Simulation summary

crystal & symmetry & functional & bulk modulus B [GPa] \\
\hline
Ca3MgIn4 & P4/mmm & GGA-PBEsol & 39 \\
ScIn3AlN5 & Imm2 & MACE-MPA-0 (machine-learned potential) & 129 \\
Ba3CaO4 & Pm-3m & LDA & 91 \\
Y₃Pd₂Al₇ & R-3m, no. 166 & PET-MAD-S 1.6 (machine-learned potential) & 86 \\